Simulation summary

With MS-B86bl, we obtain for RhSn2 [I4/mcm] (+2% biaxial strain in the (110) plane) a density of states within about 0.2 eV of the Fermi level of 0.411 states/eV per atom, an energy relative to the unstrained cell of 10.11 meV/atom and a mean in-plane stress, positive in tension of 4.080 GPa.